Computed values

formula; symmetry; system; method; remark; result
Hf4PtPd; P4/mmm, No. 123; ε_biax = +1.5% in the (001) plane; r2SCAN; -; calculated energy gap 0.00 eV
Ti5Pb; Cmmm; -; PBEsol; -; volume 17.7 Å³/atom
Pt2NiZn; I4/mmm, No. 139; NSP calculation; HSE06; doubtful: it includes the strain energy of another functional's geometry; energy with respect to the ferromagnetically initialized state 860.0 meV per Ni atom
Rb4PtAs2; R-3m, No. 166; external pressure of 1.5 GPa; vdW-DF3-opt2; -; density of states within about 0.2 eV of the Fermi energy 0.887 states/eV per atom